First-principles data

Calculations on cubic K₂WAgBr₆ (Fm3̄m) (pressure: 2 GPa) with PET-MAD-S 1.6 (machine-learned potential) yield a volume of 29.2 Å³/atom.
With WC, we obtain for MgPt (P213) a density of states within about 0.2 eV of the Fermi level of 0.403 states/eV per atom.
With CHGNet 0.3.0 (machine-learned potential), we obtain for CoPd3Cu2Sn6 (P-3m1) (-2% uniaxial strain along [0001]) a volume of 19.6 Å³/atom.
Calculations on tetragonal TiTaO₄ (I4₁md) with r²SCAN yield a formation energy of -3.18 eV/atom.
Calculations on hexagonal zirconium(IV) carbide (P6₃mc) with r²SCAN yield a density of 5.591 g/cm³, a mean distance to the nearest neighbour of 2.222 Å, a lattice constant a of 3.847 Å, a lattice constant c of 9.568 Å and a mean distance from the Zr site to its 4 nearest neighbours of 2.232 Å. In the lab, ZrC (cubic face-centered, Fm-3m) shows a density of 6.6 g/cm³.
Calculations on rhombohedral MoAsF (R3m) (uniaxially strained by +0.75% along [11̄00]) with rVV10 (remark: doubtful) yield a hole mass (harmonic mean over directions) of 1.894 m_e.
Calculations on monoclinic Cu₃Al₅ (Pm) (-2.4% biaxial strain parallel to (001)) with GGA-PBE yield a density of states within about 0.2 eV of the Fermi level of 0.288 states/eV per atom, an energy relative to the unstrained cell of 9.044 meV/atom and a mean in-plane stress, positive in tension of -4.079 GPa.
With DFT-LDA, we obtain for trigonal VSi₅C₆ (P3m1) (FM state) a computed band gap of 0.00 eV.
Calculations on 3R-gallium monoselenide (+2.4% (0001) biaxial strain, out-of-plane dimension fixed) with DFT-LDA (remark: without LO-TO splitting) yield a highest zone-center phonon of 306 cm-1. Experiment gives unstrained GaSe (γ, R3m) a highest zone-centre phonon of 307.4 cm⁻¹ (single crystal, 298 K, A1 mode, Raman scattering).
Calculations on Zr₃AlC₂ MAX phase with GGA-PBE yield a volume of 16.0 Å³/atom.
With GGA-PBEsol, we obtain for rhombohedral ScZnAlO₄ (R3m) (-2% biaxial strain parallel to (0001)) an energy relative to the unstrained cell of 9.286 meV/atom and a mean in-plane stress, positive in tension of -6.843 GPa.
Calculations on orthorhombic caesium peroxide (Immm) (pressure: 4 GPa) with GGA-PBE yield a lowest optical phonon at the zone centre (negative if imaginary) of 77.91 cm⁻¹.
With GGA-PBEsol, we obtain for orthorhombic PtNiGe₂ (Pmn2₁) (-1% biaxial strain parallel to (001)) a density of states within about 0.2 eV of the Fermi level of 0.344 states/eV per atom, an energy relative to the unstrained cell of 2.148 meV/atom and a mean in-plane stress, positive in tension of -2.175 GPa.
Calculations on rock-salt calcium monoselenide (Fm3̄m) (uniaxial [110] strain of +1.5%, laterally clamped) with GGA-PBE yield a hole mass (harmonic mean over directions) of 0.410 m_e, an energy relative to the unstrained cell of 1.316 meV/atom and a uniaxial stress, positive in tension of 1.273 GPa.
With MACE-MPA-0 (machine-learned potential), we obtain for trigonal Ti₃Ta₃Al₂C₄ (P3̄m1) (-1.6% biaxial strain parallel to (112̄0)) a volume of 12.6 Å³/atom.
Calculations on Pu2C3-type diyttrium tricarbide (+0.75% biaxial strain parallel to (001)) with DFT-LDA yield a density of states within about 0.4 eV of the Fermi level of 0.353 states/eV per atom.
Calculations on monoclinic ordered In₀.₈₇₅Al₀.₁₂₅N (Cm) with DFT-LDA yield a computed band gap of 0.15 eV.
With GGA-PBEsol, we obtain for PbSb2O6-type calcium metaantimonate a hole mass (harmonic mean over directions) of 3.255 m_e.
With PET-OMat-S (machine-learned potential), we obtain for Si7C (Amm2) (-2.4% biaxial strain in the (001) plane) a volume of 17.1 Å³/atom.
With GGA-PBEsol, we obtain for monoclinic Ga₅AlP₆ (Pm) (-3% biaxial strain parallel to (001)) a hole mass (harmonic mean over directions) of 0.245 m_e, an energy relative to the unstrained cell of 23.90 meV/atom and a mean in-plane stress, positive in tension of -6.469 GPa.
Calculations on orthorhombic Ti₂NbVS₈ (Pmmm) ([010], [100] shear strain component = +1.5%) with DFT-LDA yield a magnetic moment of 0.00 μB/atom.
Calculations on LaRu3SiSb (P-6m2) with PET-OMAD-S (machine-learned potential) yield a lowest optical phonon at the zone centre (negative if imaginary) of 50.63 cm⁻¹.
Calculations on TaNbC2 (P-6) with WC yield a density of states within about 0.4 eV of the Fermi level of 0.540 states/eV per atom.
With PW91, we obtain for monoclinic Fe₃Ni₂ (C2/m) a density of states within about 0.2 eV of the Fermi level of 1.120 states/eV per atom, a spin polarisation near the Fermi level of -38.98 % and a largest spin moment on one atom of 2.481 μB. In experiments on Fe0.6Ni0.4 (alloy, Fm-3m), the ordered moment is 2.44 μB (polycrystal, for Fe, 298 K, disordered, neutron scattering).